Calculated properties

VASP (PBEsol with hybrid band edges) gives SiC (polytype 4H, dopant Al, dopant concentration 10^20.25/cm³, growth temp. 2100 °C, anion share 1) a log₁₀(p/cm⁻³) of 17.87, an acceptor energy level of 0.354 eV, a log10 of the compensating charge concentration in cm⁻³ of 18.05 and a supersaturation (μ − μ_sat) of 0.00998 eV. DFT-r2SCAN gives K2Li3InO4 (No. 72) a net spin moment of 0.00 μB per atom. r2SCAN+rVV10 predicts that Ba5Al4Si4H6 (R3m) has a volumetric mass density of 3.86 g/cm^3, an energy above the lowest-energy combination of other phases of 23 meV atom⁻¹ and an atomization energy per atom of 3.68 eV atom⁻¹. VASP (RPBE) predicts that Rh supported on Co-covered Ru(0001) at 250°C under an external strain of +1.5% has a normalized first moment of the d-projected DOS of -1.44 eV, a lowest energy of exchange with the subsurface layer of 0.18 eV, a CO adsorption energy E_ads of -1.53 eV and a ν_C–O (on-top CO) of 2028 1/cm. r2SCAN+rVV10 gives YPd3S4 (Pm-3n) a net spin moment of 0.00 μB per atom. G0W0@r2SCAN (with r2SCAN's spin-orbit coupling added) predicts that Bi2Si3O9 (P63/m) has a calculated lowest direct G₀W₀ quasiparticle gap including SOC of 5.83 eV and a lowest direct bandgap relative to the fundamental bandgap (one-shot GW with spin-orbit interaction) of 0.00 eV. r2SCAN+rVV10 predicts that vacancy-ordered double perovskite cesium zirconium chloride has a volumetric mass density of 3.45 g/cm^3, an energy above the lowest-energy combination of other phases of -161 meV atom⁻¹ and an atomization energy per atom of 4.11 eV atom⁻¹. When it is measured, the density is 3.33 g/cm³ (cubic). r2SCAN+rVV10 gives CuBe2AlTe4 (No. 111) a net spin moment of 0.00 μB per atom. VASP (PBEsol) predicts that B-doped Si (10^18.15 cm⁻³) grown at 1000 °C has a log₁₀(p/cm⁻³) of 18.12, a solid solubility as log10(atoms/cm³) of 19.91 and a supersaturation (μ − μ_sat) of -0.530 eV. RPBE gives the (110) Ru2GaGe surface (No. 225) a RPBE ΔE_ads(*H) of -0.20 eV, a ΔE_ads(CH3) at the RPBE level of 0.93 eV and a ΔE(*H) − ΔE(*CH3) (GGA-RPBE) of -1.13 eV. DFT-r2SCAN gives Pt2NiAl (I4/mmm) an energy above the lowest-energy combination of other phases of 25 meV atom⁻¹ and a density of states at the Fermi energy of 0.64 per eV per atom. DFT-r2SCAN gives Cu: the Cu(111) surface with 1 Cl, 2 O and 1 H added, structure adae8d an E − E_initial of -0.99 eV. DFT-r2SCAN predicts that the (21-31) SnMo6S8 surface (No. 148) (remark: perhaps lowered by a distortion) has a surface energy γ of 0.50 J/m². r2SCAN+rVV10 predicts that FeSi4P4 (No. 1) has a volumetric mass density of 3.41 g/cm^3, an energy above the lowest-energy combination of other phases of -38 meV atom⁻¹ and an atomization energy per atom of 4.54 eV atom⁻¹. DFT-r2SCAN gives ZnIn2Te2O10 (P42/mnm) a volumetric mass density of 6.62 g/cm^3, an energy above the lowest-energy combination of other phases of 30 meV atom⁻¹ and an atomization energy per atom of 4.04 eV atom⁻¹. r2SCAN+rVV10 predicts that the (0001) surface of BaLaAu (P63mc) has a surface energy γ of 0.44 J/m². DFT-HSE06 predicts that BiGaO3 (No. 148) has a calculated band gap Eg of 4.16 eV. DFT-r2SCAN predicts that Pb5Sn4Te10 (No. 12) has a calculated band gap Eg of 0.00 eV. r2SCAN+rVV10 predicts that the (112) barium cyanamide surface (No. 140) has an ionisation energy of 3.85 eV. VASP (PBEsol, Makov-Payne) predicts that Ge in Al41Ga6B1N48 at −2% strain has a depth of the (+/−) charge transition level of 0.134 eV, an effective correlation energy U of -0.156 eV and an optical ionisation energy (E_opt) of 1.51 eV. DFT-r2SCAN predicts that ScZrF7 (No. 102) has a calculated band gap Eg of 6.14 eV. DFT-r2SCAN gives NiPdAs (No. 189) a calculated band gap Eg of 0.00 eV. r2SCAN+rVV10 gives MnBrCl (No. 25) a net spin moment of 0.00 μB per atom. r2SCAN+rVV10 gives the (001) PtGeAs surface (No. 61) (same facet, different termination) a surface energy γ of 1.25 J/m².